DFT results

[transition-state theory on rev-vdW-DF2//r²SCAN+rVV10] Si(111), with one H on each top Si atom, etch step (*Si)3Si• + CF4(g) → (*Si)3SiF + CF3(g) (the dangling bond taking F from CF4), 1.15 nm² cell (remark: r2SCAN+rVV10 missed its lab check on barriers; semilocal DFT tends to lower or remove radicals' barriers): log10 reaction rate (s⁻¹ per free site, from gas, 1 Torr, 25 °C) = -12.1, log10 reaction rate (s⁻¹ per free site, from gas, 1 Torr, 250 °C) = -5.4, log10 reaction rate (s⁻¹ per free site, from gas, 1 Torr, 600 °C) = -1.6, log10 of the elementary-step rate constant in s⁻¹ from the adsorbed state at T = 25 °C = -3.9
[transition-state theory on HSE06-D3(BJ)//r²SCAN+rVV10] α-cristobalite SiO2(101) with 4.9 Q3 silanols (single Si-OH) per nm², reaction O-VOCl2* + H2O → O-VOCl(OH)* + HCl (co-reactant's ligand exchange; following O-H* + VOCl3 → O-VOCl2* + HCl; the grafted V is bonded to one O of the surface), surface cell area 1.63 nm² (remark: r2SCAN+rVV10 missed its lab check on barriers; the products lie above the transition state): base-10 logarithm of the per-site rate (s⁻¹, per free site) of barrier crossing from the gas at 1 Torr and 100 °C = 1.2, base-10 logarithm of the per-site rate (s⁻¹, per free site) of barrier crossing from the gas at 1 Torr and 200 °C = 1.1, base-10 logarithm of the per-site rate (s⁻¹, per free site) of barrier crossing from the gas at 1 Torr and 300 °C = 1.0, base-10 logarithm of the per-site rate (s⁻¹, per free site) of barrier crossing from the gas at 1 Torr and 400 °C = 1.0, log10 k_ads→TS (k in s⁻¹) at 100 °C = 3.9, log10 k_ads→TS (k in s⁻¹) at 200 °C = 5.4